Simulation summary

compound; symmetry; functional; remark; formation energy from the elements [eV per atom]
tetragonal Ti₂ZnPb; P4/mmm, No. 123; LDA; -; -0.1
tetragonal ScTiIrGa; P4mm, No. 99; r²SCAN; -; -0.8
Cu2ZnCl4; I-42m; LDA; doubtful: it includes the strain energy of another functional's geometry; -0.9
trigonal MgCd₅Se₂Te₄; P3m1, No. 156; r²SCAN; -; -0.7
monoclinic AgCuO₂; C2/m, No. 12; PBEsol; -; -0.4
NaK3ZrSe4; P-43m; r²SCAN; -; -1.3
orthorhombic CsTlSnCl₅Br; Imm2, No. 44; mBEEF; -; -1.5
monoclinic TaW₂Mo; Pm, No. 6; PET-OMAD-S (machine-learned potential); -; -0.1
Ba2MgCdGa6; C222; PET-OMAD-S (machine-learned potential); -; -0.4
MgSc2Ag; Fm-3m; PET-OMat-S (machine-learned potential); -; -0.1
Zn4S2SeTe; P4mm; AM05; -; -0.3
CdHgZn5Te7; R3m; LDA; doubtful: it includes the strain energy of another functional's geometry; -0.2
tetragonal In₂S₂Te; I4₁md, No. 109; PET-OMAD-S (machine-learned potential); -; -0.4
Pb4As2ClBr; P2/m; r²SCAN; -; -0.6
hexagonal Ni₂CuSn; P6₃/mmc, No. 194; LAK; -; 0.1
CdHg2ZnTe3S; Cm; rMS-RPBEl; doubtful: it includes the strain energy of another functional's geometry; -0.3
rhombohedral W₃N₂; R3̄m, No. 166; RPA@r2SCAN; -; 0.1
monoclinic PBiO₅; C2/c, No. 15; BLYP; doubtful: it includes the strain energy of another functional's geometry; -1.4
monoclinic Li₂CdSnTe₃Se; Cm, No. 8; PET-MAD-S 1.6 (machine-learned potential); -; -0.7
TaPt2S2Se4; P3m1; PET-OMat-S (machine-learned potential); doubtful: it includes the strain energy of another functional's geometry; -0.5
cubic IrAg₃; Pm3̄m, No. 221; vdW-DF-cx; -; 0.4
trigonal ZrGe₅O₃; P31m, No. 157; HSE06; -; -0.5
orthorhombic CaHfNb₂B₈; Immm, No. 71; HSE06; -; -0.8
tetragonal NbRh₃Ge₂; P4/mmm, No. 123; PBEsol; -; -0.4
orthorhombic LaSc₂AlN₄; Pmmm, No. 47; RPA@r2SCAN; -; -1.5
tetragonal Sr₂PdH₄; I4/mmm, No. 139; RPA@r2SCAN; -; -0.6
orthorhombic NaAlH₂; Cmcm, No. 63; LDA; doubtful: it includes the strain energy of another functional's geometry; -0.1
monoclinic RbK₂NaI₄; P2/m, No. 10; r²SCAN; -; -1.8
cubic BeHg₃S₄; P4̄3m, No. 215; TM; -; -0.3
MnCuGa; P63/mmc; LDA; doubtful: it includes the strain energy of another functional's geometry; 0.0
V3SnN; Pm-3m; r²SCAN; -; -0.6
V4C3; R-3m; PBEsol; -; -0.6